First-principles data

With r2SCAN with half a core hole, we obtain for an O atom (neighbours Zn at 1.91 Å (which has 4 O), Zn at 2.04 Å (5 O), Zn at 2.06 Å (4 O), In at 2.14 Å (6 O)) in a-InGaZnO4 (low density, 5.53 g/cc) (quenched sample no. 1, free of defects, convolved with a 1 eV broadening function, energies calibrated on the observed peak of ZnO) (remark: not checked against measurements; a learned potential made the glass) a peak cross-section of the O K-edge absorption (1st of 4 peaks) of 1.28 Mb, a peak cross-section of the O K-edge absorption (2nd of 4 peaks) of 0.80 Mb, a peak cross-section of the O K-edge absorption (3rd of 4 peaks) of 0.63 Mb and a peak cross-section of the O K-edge absorption (4th of 4 peaks) of 0.45 Mb.